Calculated properties

Compound & Symmetry & Case & Functional & Remark & CBM depth below vacuum [eV] \\
\hline
BiSbSeTe2 & R3m & two-dimensional crystal, layer count 2 & LAK & doubtful & 4.10 \\
BeGeAs2(11-20) & R3m & 7.6 Å thick film & DFT-LDA & - & 4.91 \\
HfC & P63/mmc & (0001) surface, 7.0 Å film & r²SCAN & - & 3.14 \\
GeSiN2O(001) & P21 & 4.8 Å thick film & r²SCAN+D3(BJ)-ATM & - & 3.77 \\
ordered W0.5Mo0.5Se2 & C2/m & two-dimensional crystal, layer count 2 & HSE06@PBE & - & 3.49 \\
rutile GeO2(101) & P42/mnm & 9.7 Å thick film & r²SCAN & - & 5.14 \\
ordered Sc0.5Al0.5N(11-20) & R-3m & 6.1 Å thick film & SCAN & - & 2.55 \\
1T-PtSSe & - & two-dimensional crystal, layer count 2 & DFT-LDA & doubtful & 5.58 \\